Calculated properties

We ran r²SCAN+rVV10 on N-doped Pca2₁ ZrO2 with N substituting on 3.12% of the anion sublattice and compensating O vacancies on 1.56% of O sites ((111) orientation, 0% equibiaxial strain, Zr32O61N2 simulation cell, homogeneous P reversal via polar/spacer layer role exchange) (remark: this method missed its lab check; real films switch at far lower fields) and found that its intrinsic coercive field from the path's steepest slope (forward) is 8.6 MV/cm and its intrinsic coercive field from the path's steepest slope (backward) is 5.6 MV/cm.

We ran r2SCAN on Pca2₁ ZrO2 with 6.25% Ce on the cation sites (film orientation (001), biaxial strain +3%, one Zr30Ce2O64 SQS, switching path: uniform, via tetragonal) (remark: not checked against measurements; the tetragonal structure is no minimum here, so the path may pass by others) and found that its energy of the reversed state relative to the start, with the dopants left in place is 2.8 meV per formula unit and its spontaneous polarization (half the charge switched along c) is 33.9 μC/cm².